DFT results

- monoclinic BiTl5 in No. 12: r²SCAN+rVV10 atomic volume 29.8 Å³/atom